First-principles data

Fe3Au5 (P2/m) / PET-OMat-S (machine-learned potential) / volume 16 Å³/atom
ordered Mg₀.₇₅Zn₀.₂₅O(100) (I4/mmm), 6.4 Å film / HSE06@PBE / calculated smallest direct gap 4.520 eV
Pb₅SnSe₆(010) (C2/m), 6.4 Å film / DFT (PBEsol) (remark: doubtful: the k-mesh, or the interpolation on it, may be too coarse) / work function 4.0 eV
FeOF (Pmn21), neutral Fe vacancy, 24-atom cell / r2SCAN meta-GGA / net spin moment of the cell 2 μB / largest spin moment on one atom 3.929 μB
zinc-blende copper iodide(110), 18.9 Å film / HSE03 / electron affinity 2.8 eV [expt.: CuI (F-43m): electron affinity 3 eV]
TiAl₂ (Cmmm) / r2SCAN meta-GGA / density of states within about 0.2 eV of the Fermi level 0.392 states/eV per atom
Sn2SeTe (R-3m), (11-20) surface, 4.3 Å film / HSE06 hybrid DFT / ionization potential 5.0 eV
SrCd₂PSb(112̄0) (P3m1), 9.0 Å film / vdW-DF-cx / surface energy 0.7 J/m2
Ga3Al5N3As5 (Cm), neutral N-on-As antisite (site 3 of 5), 32-atom cell / DFT (PBEsol) / mean outward shift of the defect site's first shell of neighbours -0.371 Å / largest shift of a host atom 0.429 Å
ordered In₀.₂₅Ga₀.₂₅Al₀.₅Sb (I4̄2m) / DFT (PBEsol) / volume 30 Å³/atom
Mg2CdZnTe4 (Pm), neutral Te vacancy (next to 1 Cd, 1 Mg and 2 Zn), 32-atom cell, from the pure elements / DFT (PBE) (remark: doubtful: it includes the strain energy of another functional's geometry) / formation energy 2.6 eV
B1 niobium monocarbide(001), 11.1 Å film / DFT (PBEsol) / mean distance to the nearest neighbour 2.166 Å / distance between the film's outermost nuclei 8.987 Å / shortest distance between two atoms 2.083 Å
ordered Mg₀.₄Zn₀.₆O (R3m), neutral Mg vacancy (V_Mg) (site 1 of 2), 30-atom cell / DFT (PBE) / mean outward shift of the defect site's first shell of neighbours 0.295 Å / largest shift of a host atom 0.325 Å
HfSSe, substitutional I impurity at the S site (I_S) in a sheet, 25% I / RPBE (remark: doubtful) / work function 4.4 eV
monoclinic CoGe (C2/m), (100) surface, 11.3 Å film / MACE-MPA-0 (machine-learned potential) / surface energy 1.7 J/m2
CsGaS2-mC16 (C2/c), (100) surface, 10.7 Å film / HSE06 hybrid DFT / calculated smallest direct gap 3.510 eV
Ga₂S₃ (gallium(III) sulfide) (R3̄c) / DFT (PBE) / formation energy -0.5 eV/atom [expt.: Ga2S3 (Cc): formation enthalpy -122.8 kcal/mol (298 K)]
BaPSe₃(010) (P2₁/c), 4.1 Å film / PBE+D3 / work function 4.3 eV
B₄N₂PAs(112̄0) (P3m1), 7.4 Å film / SevenNet-0 (machine-learned potential) (remark: doubtful: the cells may differ in a second way, such as a distortion that only some of them made, so their differences needn't come from the stated change) / surface energy -0.3 J/m2
rock-salt PbTe (Fm-3m), (001) surface, 9.7 Å film / r2SCAN meta-GGA / ionization potential 4.6 eV [expt.: PbTe (Fm-3m): ionisation energy 5 eV (photoemission threshold)]
C40 NbSi2 (P6222), (0001) surface, 8.8 Å film / RPBE (remark: doubtful: it includes the strain energy of another functional's geometry) / surface energy 2.1 J/m2
α-tin monoxide / WC / density of states within about 0.2 eV of the Fermi level 0.055 states/eV per atom
CdSbGaS4 (C2) / DFT (PBEsol) / lattice constant a 7.764 Å / lattice constant b 11.42 Å / lattice constant c 5.489 Å / density 4.171 g/cm³ / mean distance to the nearest neighbour 2.391 Å / mean distance from Sb to its 4 nearest neighbours 2.652 Å
TiWAsP(010) (Imm2), 5.0 Å film / DFT (PBEsol) / density of states within about 0.2 eV of the Fermi level 0.654 states/eV per atom
WSeTe (Cm), neutral Cu interstitial (Cuᵢ), 24-atom cell, from the pure elements / rev-vdW-DF2 (remark: doubtful: it includes the strain energy of another functional's geometry) / formation energy 1.8 eV
Si₃N₄ (silicon nitride), (0001) surface slab, about 7 Å thick, with Sb for the outermost N / DFT (PBE) / electron affinity 3.7 eV
Ge₂Si(001) (Cmcm), 6.6 Å film, hydrogen-capped / DFT (PBE) / distance between the film's outermost nuclei other than H 4.059 Å / shortest distance between two atoms other than H 2.379 Å
wurtzite HgTe (P63mc), (11-20) surface, 6.9 Å film / DFT (PBEsol) / surface energy 0.2 J/m2
LiMg₂Sn(010) (Cm), 8.1 Å film / DFT (PBEsol) / density of states within about 0.2 eV of the Fermi level 0.217 states/eV per atom
ordered Mg₀.₅Zn₀.₅S(112̄0) (R3m), 7.8 Å film / DFT (PBEsol) / ionization potential 6.2 eV
FeB-type titanium monosilicide(100), 16.3 Å film / RPBE (remark: doubtful: it includes the strain energy of another functional's geometry) / surface energy 2.2 J/m2
In₃Al₂BN₆ (P31m) / DFT (PBE) / electron effective mass 0.14 m_e